Calculated properties

We ran HISS on an O vacancy in amorphous In-Ga-Sn oxide (In:Ga:Sn = 4:1:1) (remark: a learned potential made the glass; not checked against measurements) and found that its standard deviation among sites of the lowest single-hop migration barrier of the vacancy, charge state +2 is 0.58 eV.
We ran HSE06 (relaxed in HSE06) on a-In-Ga-Zn-O (In:Ga:Zn = 1:3:2) containing an O_i defect (remark: a learned potential made the glass; not checked against measurements; it may sooner change its charge at some sites; a lower hop is often missed) and found that its standard deviation over sites of the lowest single-hop barrier (charge -2, the spare oxide ion moves on) is 0.46 eV.